Simulation summary

BN (F-43m), interstitial As
functional: hybrid DFT (HSE06)
remark: a lower state may be missing; not converged with the cell's size; the guest may have taken a host atom's site; this method missed its lab check on levels
zero phonon line (electron capture at charge +1): 3.02 eV
relaxation energy (electron capture at charge +1): 2.28 eV

clean monoclinic HfO2(001), ordered monolayer of the alcohol C12H26O (R-OH → RO* + H*, R = dodecyl, H* on a surface anion), 3.79 molecules per square nanometre, with 1 in the computational cell
functional: rev-vdW-DF2
number of gauche bonds in the tails: 0 per cell
mean number of bonds to the surface: 2 per molecule
mean bond length from the molecule's O to the surface's Hf: 2.14 Å

α-quartz SiO2(0001) with 9.7 geminal silanols per nm², etch step (*O)2SiF2 + HF(g) → (*O)SiF3 + *OH (HF breaking the Si-O back bond, with a neighbouring group of the surface as the proton's relay), 1.44 nm² cell
functional: RPBE//r2SCAN+rVV10
remark: r2SCAN+rVV10 missed its lab check on barriers; a higher saddle may lie on the way; the saddle covers only a later part of the step; the saddle covers only part of the step
reverse barrier: 0.76 eV

polar orthorhombic (Pca21) Hf0.5Zr0.5O2 with Y on 6.25% of the cation sites, Gd on 6.25% of the cation sites and compensating vacancies on 3.12% of the O sites, stress-free, one quasi-random Hf14Zr14Y2Gd2O62 cell
functional: hybrid DFT (HSE06)
remark: not checked against measurements
Hill bulk modulus: 199 GPa
Hill shear modulus: 90 GPa

uncovered (111) face of iridium, intact adsorbed SiHCl3, coverage 0.98 × 10¹⁴ cm⁻²
functional: r2SCAN on r2SCAN+rVV10 geometries
remark: partly dissociated, with a bond stretched by over 18%; at best metastable, as a reacted form is lower
work function with the adsorbate: 5.28 eV

regular Si-O bond near the interface of SiO2 on the polar faces of 4H-SiC, 1.7 Å into the amorphous SiO2 from interface 1, the Si face, (0001), of 4H-SiC against SiO2, total charge 0, reaction: Si-O + H2 → Si-H + H-O
functional: r2SCAN+rVV10
remark: one path at one site in one model; not checked against measurements
energy of the initial state relative to the neutral site alone and H2 in the gas: 0.57 eV
energy of the transition state relative to the neutral site alone and H2 in the gas: 3.59 eV
energy of the final state relative to the neutral site alone and H2 in the gas: 2.48 eV

a free-standing (011) film of 10 cation layers cut from polar orthorhombic (Pca21) ZrO2, polar axis c, bare, faces named by its polarization as cut
functional: r2SCAN+rVV10
remark: not checked against measurements
energy of the crystal that it was cut from relative to the bulk monoclinic (P21/c) phase: 34.8 meV per cation

a-Al2O3 slab with 7.2 surface OH per nm², full inhibitor layer of N,N-dimethylaniline (bound by PhNMe2 → PhNMe2*), 1.11 nm² surface unit cell, packing density 0.9 molecules/nm²
functional: r2SCAN+rVV10
remark: another form might fill its gaps; one patch of a glass that a learned potential made; the slab has a lower form; this layer may not form
mean length of the N-Al bonds to the surface: 2.21 Å
mean Bader charge of a molecule's largest adsorbed fragment: 0.03 e
change in the cell's dipole moment from the uninhibited surface (positive if its positive end points outward): 0.40 e Å

BH3 on the 2×1 reconstructed Si(100) surface terminated by one Cl per dimer atom, coverage 0.85 per nm², reacted: its B on 2 Si, inserted into a surface bond, and in the surface 1 Si-Si bond opened
functional: rev-vdW-DF2//r2SCAN+rVV10
remark: not checked against measurements; counts from the monomer, though the vapour can be largely dimers; other products may be lower
reactive adsorption energy from the gas (negative if exothermic): -0.42 eV

titanium disilicide (TiSi2) (Fddd, #70), point defect V_Si, cell axes in order of increasing length a, b, c
functional: r2SCAN + transition-state theory with r2SCAN vibrations
remark: this method missed its lab check on diffusion in compounds
log10 of the defect's own diffusion coefficient in cm²/s at 300 °C (along c): -8.7

low-density non-crystalline InGaZnO4 (mass density 5.24 g/cm³), Zn atom (bonded to 3 O at 1.83 to 1.93 Å), pristine structure from quench run 6
functional: r2SCAN with semicore states
remark: such values missed their lab check; a learned potential made the glass
quadrupole coupling C_Q of ⁶⁷Zn: 55.5 MHz

a-Si3N4 with 4.3 F/nm² and 4.3 NH/nm², tetrakis(dimethylamido)hafnium adsorbed, slab cell with a surface area of 1.16 nm²
functional: rev-vdW-DF2//r2SCAN+rVV10
remark: not checked against measurements; one patch of a glass that a learned potential made; the slab has a lower form
molecular adsorption energy (negative if bound): -1.18 eV

SrHfO3 with the perovskite structure, (001)-oriented film under 0% biaxial strain, Pnma phase
functional: DFT-PBEsol
remark: not checked against measurements
lowest zone-center optical phonon (20-atom cell, no LO-TO splitting): 85 cm-1
highest zone-center optical phonon (20-atom cell, no LO-TO splitting): 809 cm-1

PH3 adsorbate on a bare germanium (100) substrate, p(2×2) buckled-dimer surface, non-dissociative adsorption, θ = 0.78 nm⁻²
functional: HSE06-D3//r2SCAN+rVV10
remark: the same calculation in r2SCAN+rVV10 missed its lab check
adsorption energy (negative if bound): -1.13 eV

YNi4As2 (P42/mnm, #136), DFT-r2SCAN optimised crystal structure
functional: LAK
mean Fermi velocity: 2.76 ×10⁵ m/s

vacancy-compensated Hf-doped rocksalt GaN (Hf on 12.5% and vacancies on 4.17% of all cation sites), 0 GPa, Ga40Hf6N48 quasirandom supercell, single configuration
functional: r2SCAN+rVV10
remark: this method missed its lab check
energy relative to the wurtzite phase: 577.0 meV per formula unit